DFT results

When interstitial N in V3C2 (space group Cmcm, no. 63) is calculated with r2SCAN, the net spin moment change of the simulation cell after inserting one nitrogen atom is 0.00 μ_B.